Calculated properties

sodium- and indium-codoped wurtzite ZnO, with 8.33% and 8.33% of cation sites occupied, respectively, zero stress, one Zn40Na4In4O48 special quasirandom structure (SQS) by DFT (LDA) (remark: not checked against measurements; the gap is narrow, which makes responses unsure) → ε_11^S (static, ⊥ c) 10.06, static k value along c at fixed strain 10.94
oxygen vacancy near the a-HfO2/a-InGa3Zn2O8 interface, 2.6 Å into the amorphous InGa3Zn2O8 from interface 2, total charge 0, reaction: the O vacancy + H2 → 2 H on its cations by DFT (r2SCAN) (remark: one path at one site in one model; the H2 is bound to the site; not checked against measurements) → initial-state energy on the reaction path, measured from the bare neutral site and isolated H2 0.99 eV, energy at the top of the minimum-energy path relative to the unreacted neutral site and isolated H2 1.37 eV, ΔE_FS vs. neutral site + H2(g) 0.20 eV
gas-phase OH⁺ formation via e⁻ + CO(OH)2 → HOCO + OH⁺ + 2e⁻, parent molecule: carbonic acid by ωB97M-V//ωB97X-D3(BJ) → reaction threshold energy from thermochemistry at 0 K 17.80 eV
IrAl [Pm-3m], Ir_i center by RPBE + transition-state theory with r²SCAN vibrations (remark: the same calculation in r2SCAN missed its lab check on diffusion in compounds) → log10 D_d (D_d in cm²/s, diffusivity of the defect itself, T = 300 °C) -6.9
Σ5 (310)[001] symmetric tilt coincidence-site-lattice boundary in CsCl-type NiAl with Sn occupying the Ni site, 1 solute atom per 0.78 nm² by DFT (r2SCAN) (remark: not checked against measurements; the host has moments that may be an artifact) → effect of solute on work of separation, per solute atom, Rice-Wang (positive = cohesion-enhancing, negative = embrittling), ground-state solute site on either fracture surface -2.93 eV, areal change in separation energy caused by the solute, for the most favorable site on either fracture surface -0.60 J m⁻², free surface segregation energy E_seg (bulk NiAl substitutional reference, solute in its lowest-energy site on either fracture surface, exothermic negative) -4.75 eV
tetragonal (P42/nmc) HfO2:La,F with La at a cation-site fraction of 12.5% and F at an anion-site fraction of 6.25%, zero stress, one Hf28La4O60F4 special quasirandom structure (SQS) by HSE06 on r²SCAN+rVV10 geometries (remark: not checked against measurements; the tetragonal cell is distorted, and is tetragonal only on average) → HOMO offset relative to the polar orthorhombic Pca2_1 phase, with levels aligned at the anions -0.13 eV, conduction-band offset relative to the polar Pca21 phase (anion-aligned) -0.16 eV
one Na atom on free-standing monolayer 1H-MoS2 with O substituting both S atoms of one column by r²SCAN+rVV10 (remark: not checked against measurements) → energy barrier for passing through the monolayer from the landing site 7.22 eV
gas-phase ion-pair formation e⁻ + TaCl4(dmae) → TaCl3(dmae)⁺ + Cl⁻ + e⁻, dmae: 2-dimethylaminoethoxo by PBE0-D3(BJ)//ωB97X-D3(BJ) (remark: not checked against measurements) → reaction threshold energy from thermochemistry at 0 K 6.41 eV
Mo5Si3 [I4/mcm], Si lattice sites left vacant at random, 17% of Si sites, equivalent to 6.2 per 100 total lattice sites by r²SCAN on PBEsol geometries → estimated relative weight of Si states in the Fermi-level PDOS 1 %, estimated relative weight of Mo states in the Fermi-level PDOS 99 %
C-type Y2O3, (H_i + F_O) complex, most favourable atomic arrangement for each defect charge by hybrid DFT (HSE06) (remark: the pair may not be bound; not checked against measurements) → ΔE_f (q = +2, E_F = E_VBM) at a hydrostatic volume change ΔV/V_0 = -1.5% 68 meV, ΔE_f (q = +2, E_F = E_VBM) at a hydrostatic volume change ΔV/V_0 = +1.5% -71 meV, formation energy relative to the unstrained crystal at -2% biaxial strain in the (001) plane, most stable orientation, defect charge +2, Fermi energy at the valence band edge 75 meV, formation energy relative to the unstrained crystal at +2% biaxial strain in the (001) plane, most stable orientation, defect charge +2, Fermi energy at the valence band edge -39 meV, ΔE_form (-1% strain, uniaxial stress ∥ [110], q = +2, E_F at VBM, most stable orientation) 1 meV, ΔE_form (+1% strain, uniaxial stress ∥ [110], q = +2, E_F at VBM, most stable orientation) -22 meV
Si [Fd-3m], interstitial Cu at the perfect screw dislocation, Burgers vector 1/2⟨110⟩, line along ⟨110⟩, core structure: glide set, reconstructed with a double period, one defect per 15.4 Å of line by DFT (r2SCAN) (remark: not checked against measurements) → +1/0 charge-state transition energy at the dislocation core, referenced to the bulk valence band edge 0.42 eV, (+1/0) transition level above the bulk valence band maximum for the defect in bulk material 0.66 eV
surface step SiH3OC(CH3)(CHC(CH3)(O))* → SiH2OC(CH3)(CHC(CH3)(O))* + H* on the Ni/Si-terminated NiSi(111) surface by optB88-vdW//rev-vdW-DF2 (remark: the same calculation in rev-vdW-DF2 missed its lab check; the barrier may be too low, as DFT didn't follow the whole path) → TS energy vs. gas-phase reactant -1.94 eV